{"formula": "Al at the fcc Ir Σ7 (321)[-111] symmetric tilt GB", "case": "substituting for Ir 2.5 Å from the boundary plane, one solute atom per 0.83 nm²", "xc": "r²SCAN", "remark": "this method missed its lab check", "solute binding energy relative to a substitutional site in bulk Ir, negative if bound [eV]": 0.08}